* ScCoAl<sub>2</sub> (P4/mmm, no. 123): RPA@r2SCAN (remark: doubtful: the cell and its end members may not have kept one structure) mixing energy relative to ScAl and CoAl in the Pm-3m structure 173.9 meV per atom